Within DD-PBE0 on HSE06 geometries, the complex formed by hafnium-site tantalum and hafnium-site silicon in ferroelectric orthorhombic HfO2 (charge -2, spin 1/2, about C1 symmetry, nucleus: O with 2 Hf at 2.01 to 2.21 Å and 1 Ta at 2.09 Å, 2.09 Å from the atom with the most spin) (remark: the electron may be partly the host's own; the sign means little, as η is near 1) is found to have an oxygen-17 quadrupole coupling constant (QCC) of 1.79 MHz.

Within HSE06, aluminum-site rhodium in corundum (Al2O3) (charge -1, spin 1/2, about C1 symmetry, nucleus: O with 4 Al at 1.81 to 2.01 Å, 4.27 Å from the atom with the most spin) (remark: the sign means little, as η is near 1) is found to have an oxygen-17 quadrupole coupling constant (QCC) of 2.19 MHz and an EFG asymmetry parameter η of 0.99.

The complex formed by oxygen-site carbon and zirconium-site aluminum in monoclinic O2Zr (charge +2, spin 1/2, on the O site with 3 Zr at a mean 2.09 Å, about C1 symmetry, nucleus: O with 1 C at 1.38 Å and 2 Zr at 2.13 to 2.19 Å, 1.38 Å from the atom with the most spin) was studied in r2SCAN on HSE06 geometries, where its oxygen-17 quadrupole coupling constant (QCC) equals -6.67 MHz and its net spin within the atom's Voronoi cell equals 0.067 electrons.

The complex formed by hafnium-site titanium and oxygen-site fluorine in ordered Hf0.5Zr0.5O2 in Pc (polar orthorhombic phase, Hf and Zr in alternate (001) planes, charge -1, spin 1, on the O site with 2 Hf and 1 Zr at a mean 2.11 Å, about C1 symmetry, nucleus: O with 1 Hf at 2.10 Å, 2 Zr at 2.13 to 2.18 Å and 1 Ti at 2.20 Å, 2.2 Å from the atom with the most spin) was studied in DD-PBE0 on HSE06 geometries (remark: the sign means little, as η is near 1), where its oxygen-17 quadrupole coupling constant (QCC) equals 0.92 MHz.